First-principles data

Calculations on monoclinic CrFe4Li3O8 (space group C2/m) with r2SCAN+U shifted to the HSE06 gap yield a long-wavelength refractive index of 2.32, a high-frequency dielectric constant of 5.39, a n(589 nm) of 2.22, a long-wavelength refractive-index anisotropy of 0.447, a birefringence at 589 nm of 0.128 and a direct optical absorption onset E_onset at 1 μm⁻¹ of 1.02 eV.

With r2SCAN shifted to the HSE06 gap, we obtain for tetragonal AlCuO6Te (space group P4_2nm) a long-wavelength refractive index of 2.38, a high-frequency dielectric constant of 5.66, a n(589 nm) of 2.75, a long-wavelength refractive-index anisotropy of 0.017, a birefringence at 589 nm of 0.183 and a direct optical absorption onset E_onset at 1 μm⁻¹ of 2.41 eV.